SevenNet-0 (machine-learned potential) run on Nb2W4Mo3 in P-3m1 finished: lowest optical phonon at the zone centre (negative if imaginary) = 59.89 cm⁻¹
MACE-MPA-0 (machine-learned potential) run on Sr3PbO4 in #221 finished: lowest optical phonon at the zone centre (negative if imaginary) = -166.6 cm⁻¹